First-principles data

Crystal	Space group	Case	Functional	Calculated band gap Eg [eV]
Ca4Sb2Se(11-20) slab	P-6m2, No. 187	film thickness 12.4 Å	DFT-PBEsol	0.9